| crystal | space group | system | functional | remark | result |
|---|---|---|---|---|---|
| the gas-phase dissociation SiH3OO → SiH3O + O | - | parent molecule: silylperoxyl radical | CCSD(T)//ωB97X-D3(BJ) | not checked against measurements | BDE at 0 K 2.59 eV |
| molybdenum (Mo) | Im-3m | randomly located carbon interstitial defects (C_i), concentration of 3.0 per 100 host sites | DFT (PBEsol) | - | r.m.s. atomic displacement √⟨u²⟩ relative to the lattice sites 0.12 Å; largest principal strain against the perfect crystal at equal volume (in any cell, uncertain by up to 2 points) 0.6 %; average CN (interstitial–Mo) 6 |
| the reaction CHNH* → HCN* + H* on Co(0001) | - | - | harmonic transition-state theory on r²SCAN+rVV10//rev-vdW-DF2 | the same calculation in rev-vdW-DF2 missed its lab check on barriers | log10 of the forward rate coefficient in s⁻¹ at 200 °C 1.5; log10 of the forward rate coefficient in s⁻¹ at 300 °C 3.6; log10 of the forward rate coefficient in s⁻¹ at 400 °C 5.0; log₁₀(k_−1/s⁻¹), reverse step, per site with θ = 1 for each reacting adsorbate, T = 300 °C -0.9 |
| alpha-quartz silicon(IV) oxide | - | C dopant on an O site neighboring a S dopant on an O site (C<sub>O</sub>–S<sub>O</sub>), charge +1, C1 symmetry, local vibrational mode: the only one, in a phonon gap | r2SCAN meta-GGA | its lab check passed, but had no case like this | harmonic wavenumber 965 cm-1; vibrational frequency in the harmonic approximation with the defect's C labelled as ¹³C rather than ¹²C 935 cm-1 |
| CH<sub>2</sub>C(CH<sub>2</sub>)O* + O* → CH<sub>2</sub>C(CH)O* + OH* step on the (111) surface of Cu | - | - | harmonic transition-state theory on rev-vdW-DF2 | this method missed its lab check on barriers | log10 of the forward rate coefficient in s⁻¹ per surface site at 200 °C, for unit coverages of the reactants 1.4; log10 of the forward rate coefficient in s⁻¹ per surface site at 300 °C, for unit coverages of the reactants 3.4; log10 of the forward rate coefficient in s⁻¹ per surface site at 400 °C, for unit coverages of the reactants 4.8; log₁₀(k_−1/s⁻¹), reverse step, per site with θ = 1 for each reacting adsorbate, T = 300 °C 7.2 |
| clean Ru(0001) | - | reaction Ru(EtCp)(NC4H4) → Ru(EtCp)* + NC4H4* (Ru(EtCp)(NC4H4) = (ethylcyclopentadienyl)(pyrrolyl)ruthenium) at a full inhibitor layer of bis(dimethylamino)dimethylsilane (bound by SiMe2(NMe2)2 → SiC6H17N2* + ½ H2; 1.9 per nm²), in-plane cell area 1.57 nm² | rev-vdW-DF2//r²SCAN+rVV10 | not checked against measurements; the inhibitors move aside, over an unknown barrier | reaction energy with the products still adsorbed, referenced to the separated reactants -0.51 eV |
| bond scission of adsorbed SiH<sub>3</sub>SiH<sub>2</sub>SiH<sub>2</sub> that gives SiH<sub>2</sub>SiH<sub>2</sub>* and SiH<sub>3</sub>* on Si-terminated MoSi<sub>2</sub>(112) with the tetragonal crystal structure | - | - | harmonic transition-state theory on r²SCAN+rVV10//rev-vdW-DF2 | the same calculation in rev-vdW-DF2 missed its lab check on barriers | log10 of the forward rate coefficient in s⁻¹ at 200 °C 3.2; log10 of the forward rate coefficient in s⁻¹ at 300 °C 4.8; log10 of the forward rate coefficient in s⁻¹ at 400 °C 5.9; log₁₀(k_−1/s⁻¹), reverse step, per site with θ = 1 for each reacting adsorbate, T = 300 °C -3.2 |
| gas-phase reaction BHBr2 → BBr + HBr | - | - | optB88-vdW//PBE0-D3(BJ) | not checked against measurements | heat of reaction, ΔH, at 298 K 342.8 kJ/mol |
| amorphous InGaZnO4 | - | Zn atom (bonded to 4 O; 2.94 Å from the defect) at interstitial H (charge -1; as a hydroxyl; nearest metals Zn at 2.3 Å, Ga at 2.3 Å, Ga at 2.5 Å, Ga at 2.6 Å and Zn at 2.9 Å) | HSE06 on r²SCAN geometries | such values missed their lab check; a learned potential made the glass; it may ionize in a larger cell; metals trap two of the electrons, and in HSE06 such forms are almost never as stable as charge +1 | ⁶⁷Zn quadrupole coupling C_Q (eQV_zz/h) 14.7 MHz |
| gaseous ZrCl3(NCO) | - | name: trichloro(isocyanato)zirconium | binary-encounter-Bethe (BEB) theory on Hartree-Fock orbitals with an ωB97M-V threshold | not checked against measurements; Hartree-Fock's electronic state may differ from DFT's | total electron ionization cross section at 12 eV 0.0844 Å²; total electron ionization cross section at 15 eV 1.25 Å²; total electron ionization cross section at 20 eV 4.93 Å²; total electron ionization cross section at 30 eV 10.2 Å²; total electron ionization cross section at 50 eV 14.8 Å²; total electron ionization cross section at 70 eV 16.0 Å² |
| amorphous-phase TiO<sub>2</sub> | - | reaction Ti-O + H2O → Ti-OH + H-O of one molecule with one Ti-O bond, attack at the Ti of one TiO6 unit, 1.77 Å bond taken as typical, leaving O shared by 2 Ti with a bridging angle of 155° | transition-state theory on r²SCAN+rVV10 | not checked against measurements; a learned potential made the glass; other bonds change too; the search is unsure in glasses with a metal; rough, as the saddle's unstable mode wasn't resolved; the attacked bond doesn't fully break; no tunnelling or back reaction | reaction rate per bond at 400 °C in equilibrium with a gas reservoir at 1 bar (log10 of the value in s⁻¹) -3.5; reaction rate per bond at 900 °C in equilibrium with a gas reservoir at 1 bar (log10 of the value in s⁻¹) 0.0 |
| titanium(III) nitride (TiN) | Fm-3m | Ni dopant on a Ti site (Ni<sub>Ti</sub>) | RPBE on r²SCAN geometries | not checked against measurements; may not be converged with the cell's size | solution energy of Ni relative to bulk Ni and bulk Ti 4.41 eV |
| gas-phase dissociative electron attachment e⁻ + AlMe2(NHtBu) → AlMe(NHtBu) + CH3⁻ | - | - | PBE0-D3(BJ)//ωB97X-D3(BJ) | not checked against measurements | 0 K thermochemical threshold energy 3.46 eV |
| gas-phase reaction Ge2H6 → GeH(GeH3) + H2 | - | - | transition-state theory on r²SCAN-D4//PBE0-D3(BJ) | not checked against measurements | common logarithm of the unimolecular rate coefficient in the high-pressure limit (s⁻¹), 200 °C -5.2; common logarithm of the unimolecular rate coefficient in the high-pressure limit (s⁻¹), 300 °C -1.7; common logarithm of the unimolecular rate coefficient in the high-pressure limit (s⁻¹), 400 °C 0.7 |
| amorphous In-Ga-Zn-O (In:Ga:Zn = 1:1:2) | - | O atom (bonded to 2 In and 1 Ga; 3.55 Å from the defect) at an O vacancy (charge +2; the missing O was bonded to 1 In, 1 Ga and 2 Zn; nearest metals Zn at 2.4 Å, In at 2.4 Å, Zn at 2.6 Å, Ga at 2.8 Å and Ga at 3.6 Å) | r2SCAN meta-GGA | such values missed their lab check; a learned potential made the glass; includes a lasting rearrangement of the glass | ¹⁷O C_Q 5.11 MHz; electric field gradient asymmetry parameter 0.46 |
| the gas-phase ligand exchange SiHCl3 + Al(CH3)3 → SiCl3CH3 + AlH(CH3)2 | - | - | transition-state theory with Eckart tunneling on ωB97M-V//ωB97X-D3(BJ) | not checked against measurements | log10 of the fraction of collisions leading to reaction at 100 °C (high-pressure limit) -17.9; log10 of the fraction of collisions leading to reaction at 200 °C (high-pressure limit) -15.4; log10 of the fraction of collisions leading to reaction at 300 °C (high-pressure limit) -13.7; log10 of the fraction of collisions leading to reaction at 400 °C (high-pressure limit) -12.5 |
| dissociation of adsorbed CH<sub>3</sub>CHCHCH<sub>2</sub> into adsorbed CH<sub>2</sub>CHCHCH<sub>2</sub> and H on Rh(111) | - | - | harmonic transition-state theory on rev-vdW-DF2 | this method missed its lab check on barriers | log10 of the forward rate coefficient in s⁻¹ at 200 °C 8.0; log10 of the forward rate coefficient in s⁻¹ at 300 °C 8.8; log10 of the forward rate coefficient in s⁻¹ at 400 °C 9.4; log₁₀(k_−1/s⁻¹), reverse step, per site with θ = 1 for each reacting adsorbate, T = 300 °C 6.6 |
| gas-phase reaction MoH2Cp2 + Si(OH)2(OSiH3)2 → MoH(OSi(OH)(OSiH3)2)Cp2 + H2 | - | second reactant: a molecular model of a geminal silanol; surface modeled: silica | ωB97X-D3(BJ) | - | interatomic distance R(Mo-O) of the newly created bond in the first product 2.07 Å; Mayer bond order (MBO) of the newly formed Mo–O bond in the first product 0.58; Hirshfeld partial charge on the Mo atom of the first product 0.51 e; second-product H–H separation for the newly formed bond 0.76 Å; Mayer bond order (MBO) of the H–H bond formed in the second product 1.00 |
| La<sub>5</sub>B<sub>2</sub>N<sub>6</sub> | C2/m | r2SCAN-relaxed structure, b < c < a | r²SCAN with spin–orbit coupling + Boltzmann transport with a constant mean free path | not checked against measurements | transverse orbital magnetoresistance Δρ/ρ at Bλ = 100 T nm (averaged over three axes) 0.39 %; transverse orbital magnetoresistance Δρ/ρ at Bλ = 1000 T nm (averaged over three axes) 29 %; ordinary (orbital) longitudinal magnetoresistance averaged over three axes at a field–mean-free-path product of 100 T nm 0.053 %; ordinary (orbital) longitudinal magnetoresistance averaged over three axes at a field–mean-free-path product of 1000 T nm 3.3 % |
| titanium disilicide (TiSi<sub>2</sub>) | Fddd | randomly located oxygen interstitial defects (O_i), mean over directions with stationary atoms, 11.9 defects for every 100 sites of the host lattice | LDA + Kubo-Greenwood on PBEsol geometries | not checked against measurements; the interstitials may not be on their most stable site; another site could change it twofold or more; not fully relaxed | residual resistivity ρ<sub>0</sub> 216 μΩ-cm; residual resistivity per unit defect concentration 18 μΩ cm per % of sites |
| gas-phase dissociative ionization e⁻ + BCl2(NMe2) → BCl2⁺ + NMe2 + 2 e⁻ | - | - | CCSD(T)//ωB97X-D3(BJ) | not checked against measurements | 0 K thermochemical threshold energy 12.74 eV |
| Sc-doped ZnO (P63mc, 6.25% of Zn sites substituted, 2.6×10²¹ cm⁻³) | - | periodic dopants in the neutral charge state, lattice vectors of the r2SCAN-relaxed undoped host, spin-orbit effects omitted | r2SCAN meta-GGA | the same calculation in HSE06 missed its lab check | computed change in E<sub>g</sub> on adding as many electrons to the undoped host in jellium -0.057 eV; optical band gap widening (undoped host, same electron concentration, jellium background) 1.958 eV; optical effective mass of the undoped host with the same number of electrons added in a jellium background 0.583 m₀; bare plasma energy of the jellium-doped host at the same electron density 2.50 eV |
| tetragonal (P42/nmc) ZrO2 with Y on 6.25% of the cation sites and Ta on 6.25% of the cation sites | - | clamped to the polar phase's (001) plane at -2% biaxial strain, in its own lowest orientation, one quasi-random Zr28Y2Ta2O64 cell | DFT-LDA | the same calculation in r2SCAN+rVV10 missed its lab check | energy relative to the polar orthorhombic Pca2_1 film -13.5 meV per formula unit |
| H loss from GeH(NH<sub>2</sub>)⁺ to give Ge(NH<sub>2</sub>)⁺ in the gas phase | - | - | ωB97M-V//ωB97X-D3(BJ) | not checked against measurements | fragmentation energy at 0 K 0.97 eV |